DFT results

Formula	Symmetry	Case	Theory	Calculated band gap E_g [eV]
Mo2S3Te	C2/m	sheet, 2 layers	HSE06+D3	1.8
MoWRh6Al4	I4/mmm	-	r²SCAN	0.0